* Mn5Si3-type pentatantalum trisilicide, point defect Mo_Ta (8-fold site), 1/20 substitution: PBEsol N(E) within ~0.4 eV of E_F 0.616 states/eV per atom
* H₄NF in P6₃mc, neutral point defect V_H (site 1 of 2), supercell size: 36 atoms: r2SCAN net spin magnetic moment per cell 1 μB